Simulation summary

[PBEsol] Mo11Ti (010) surface (Cmmm), 13.2 Å thick layer: work function = 4.65 eV
[r2SCAN] Hf6CN5 (R-3), neutral C vacancy, 48-atom cell, from the pure elements: formation enthalpy = 1.98 eV
[LDA] Cu2ZnSiSe2Te2 (C2), As substituting for Te, 1 in 12 (remark: doubtful: it includes the strain energy of another functional's geometry): energy of substitution = 0.45 eV
[PBEsol] CuRh2Sc3 (P2/m): DOS within ~0.4 eV of EF = 0.593 states/eV per atom